First-principles data

compound, symmetry, case, method, result
GaAl2B2P5, Imm2, on the lattice of GaAl2B2As5, r2SCAN, mean distance to the nearest neighbour 2.288 Å; mean distance from the P site to its 4 nearest neighbours 2.314 Å
ordered InSe0.5S0.5, "R3m, No. 160", same cell size and shape as Y2SeS, PBEsol, mean distance to the nearest neighbour 2.727 Å; mean distance from the In site to its 6 nearest neighbours 2.804 Å
ordered CuS0.25Se0.25Te0.5, "P3m1, No. 156", "(10-10) in-plane biaxial strain of +3%, no out-of-plane cell relaxation", r2SCAN, mean distance to the nearest neighbour 2.408 Å; shortest distance from Se to its first shell of neighbours 2.354 Å; longest distance from Se to its first shell of neighbours 2.437 Å
B1 Hf1 Na1 O4, "I-4, No. 82", same cell size and shape as NaBTiO4, HSE06, mean distance to the nearest neighbour 1.644 Å; mean distance from the Hf site to its 4 nearest neighbours 1.936 Å
Al3 Ru2 Zn1, "Cmmm, No. 65", same cell size and shape as Ru2AuAl3, r2SCAN, mean distance to the nearest neighbour 2.579 Å; mean distance from the Zn site to its 14 nearest neighbours 2.810 Å
Au1 Fr1 Se1, "Cmcm, No. 63", same cell size and shape as FrAuS, r2SCAN, mean distance to the nearest neighbour 2.812 Å; mean distance from the Se site to its 2 nearest neighbours 2.448 Å
ordered Ga0.5Al0.5P0.5Sb0.5, "Pmm2, No. 25", "(010) in-plane biaxial strain of +3%, no out-of-plane cell relaxation", r2SCAN, mean distance to the nearest neighbour 2.512 Å; shortest distance from Al to its first shell of neighbours 2.451 Å; longest distance from Al to its first shell of neighbours 2.680 Å
B2 Ir2 La1 N1, "I4/mmm, No. 139", +1.6% axial strain along [001] at fixed cross-section, r2SCAN, mean distance to the nearest neighbour 1.948 Å; shortest distance from N to its first shell of neighbours 1.494 Å; longest distance from N to its first shell of neighbours 1.494 Å
ordered Sc0.4Ga0.2Al0.4N, "R-3m, No. 166", same cell size and shape as Sc2InAl2N5, r2SCAN, mean distance to the nearest neighbour 2.164 Å; mean distance from the Ga site to its 6 nearest neighbours 2.183 Å
Cd1 Mg2 P2, "P3m1, No. 156", same cell size and shape as Mg2ZnP2, r2SCAN, mean distance to the nearest neighbour 2.544 Å; mean distance from the Cd site to its 7 nearest neighbours 2.709 Å
Cu2 In3, "P-3m1, No. 164", same cell size and shape as Pd2In3, r2SCAN, mean distance to the nearest neighbour 2.757 Å; mean distance from the Cu site to its 11 nearest neighbours 2.895 Å
N2 Sr1 Ti1, "R-3m, No. 166", same cell size and shape as SrHfN2, r2SCAN, mean distance to the nearest neighbour 2.334 Å; mean distance from the Ti site to its 6 nearest neighbours 2.224 Å
Mo1 Ta2 Ti1, "F-43m, No. 216", same cell size and shape as TiV2Mo, r2SCAN, mean distance to the nearest neighbour 2.664 Å; mean distance from the Ta site to its 8 nearest neighbours 2.664 Å
Ba2 C1 Cl2 N2, "C2/m, No. 12", same cell size and shape as Sr2CN2Cl2, r2SCAN, mean distance to the nearest neighbour 2.124 Å; mean distance from the Ba site to its 3 nearest neighbours 2.657 Å
Cs5 F2 H3, "C2/m, No. 12", "(001) in-plane biaxial strain of +2.4%, no out-of-plane cell relaxation", r2SCAN, mean distance to the nearest neighbour 3.077 Å; shortest distance from Cs to its first shell of neighbours 3.035 Å; longest distance from Cs to its first shell of neighbours 3.218 Å
Nb1 Ni2 Ti1 Zn2, "P-3m1, No. 164", +2% axial strain along [1-100] at fixed cross-section, r2SCAN, mean distance to the nearest neighbour 2.500 Å; shortest distance from Ti to its first shell of neighbours 2.557 Å; longest distance from Ti to its first shell of neighbours 2.833 Å
Ag1 Au1 Cu4, "F-43m, No. 216", same cell size and shape as AuCu4In, r2SCAN, mean distance to the nearest neighbour 2.601 Å; mean distance from the Ag site to its 16 nearest neighbours 2.916 Å
Au1 Br6 Cs1, "R-3, No. 148", -, r2SCAN, mean distance to the nearest neighbour 2.663 Å; lattice constant a 10.13 Å; lattice constant c 9.108 Å; mean distance from the Br site to its first shell of neighbours 2.513 Å
2H-ScCuO2, "P63/mmc, No. 194", -3% axial strain along [1-100] at fixed cross-section, r2SCAN, mean distance to the nearest neighbour 1.880 Å; shortest distance from O to its first shell of neighbours 1.813 Å; longest distance from O to its first shell of neighbours 1.813 Å
MgRh2CuB, P4/mmm, on the lattice of MgRh2PtB, r2SCAN, mean distance to the nearest neighbour 2.218 Å; mean distance from the Cu site to its 2 nearest neighbours 2.054 Å
ordered In0.4Ga0.6As0.6Sb0.4, "R3m, No. 160", same cell size and shape as In2Ga3P3Sb2, r2SCAN, mean distance to the nearest neighbour 2.508 Å; mean distance from the As site to its 4 nearest neighbours 2.513 Å
TaNbBi2, Pmm2, "+2% biaxial strain in the (010) plane, other dimensions held", r2SCAN, mean distance to the nearest neighbour 2.905 Å; shortest distance from Nb to its first shell of neighbours 2.911 Å; longest distance from Nb to its first shell of neighbours 2.917 Å
As1 B1 Ga1 N1, "Pmc21, No. 26", same cell size and shape as GaBNP, r2SCAN, mean distance to the nearest neighbour 1.790 Å; mean distance from the As site to its 2 nearest neighbours 2.055 Å
As2 Mg4 P1 Rb1, "P4/mmm, No. 123", same cell size and shape as CsMg4PAs2, r2SCAN, mean distance to the nearest neighbour 2.784 Å; mean distance from the Rb site to its 20 nearest neighbours 4.188 Å
ordered Ga0.75Al0.25P0.25As0.75, "Pmm2, No. 25", +1.5% axial strain along [010] at fixed cross-section, r2SCAN, mean distance to the nearest neighbour 2.434 Å; shortest distance from As to its first shell of neighbours 2.452 Å; longest distance from As to its first shell of neighbours 2.464 Å
Al1 In1 S4 Zn1, "I-4, No. 82", same cell size and shape as ZnGaAlS4, r2SCAN, mean distance to the nearest neighbour 2.287 Å; mean distance from the In site to its 4 nearest neighbours 2.444 Å
Ag1 Au1 Cl6, "P312, No. 149", applied [0001]–[1-100] shear of +2.25%, r2SCAN, mean distance to the nearest neighbour 2.405 Å; shortest distance from Cl to its first shell of neighbours 2.377 Å; longest distance from Cl to its first shell of neighbours 2.661 Å
Ge3S2Se2Te2, P3m1, on the lattice of Sn3S2Se2Te2, r2SCAN+rVV10, mean distance to the nearest neighbour 2.656 Å; mean distance from the Ge site to its 6 nearest neighbours 2.683 Å
ordered Ga0.5Al0.5N, "P4/mmm, No. 123", +3% axial strain along [100] at fixed cross-section, r2SCAN, mean distance to the nearest neighbour 2.070 Å; shortest distance from Ga to its first shell of neighbours 2.070 Å; longest distance from Ga to its first shell of neighbours 2.099 Å
Co1 Ge1 Ta1, "P4/nmm, No. 129", same cell size and shape as ZrCoGe, r2SCAN, mean distance to the nearest neighbour 2.564 Å; mean distance from the Ta site to its 9 nearest neighbours 2.777 Å
Cd1 P1 Sb1 Sr2, "Cmc21, No. 36", same cell size and shape as Sr2CdAsSb, HSE06, mean distance to the nearest neighbour 2.899 Å; mean distance from the P site to its 6 nearest neighbours 2.973 Å
Pb1 Zr3, "P63/mmc, No. 194", same cell size and shape as Zr3Ga, r2SCAN, mean distance to the nearest neighbour 3.072 Å; mean distance from the Pb site to its 12 nearest neighbours 3.080 Å